Computed values

W at the (11-21)[1-100] symmetric tilt grain boundary of hcp Ru (lowest-energy site, one solute atom per 0.84 nm²) was studied in r2SCAN, where its minimum W-Ru distance from the solute equals 2.57 Å, its QTAIM charge of the W solute equals 0.91 e and its Voronoi polyhedral volume of the W solute atom equals 13.9 Å3.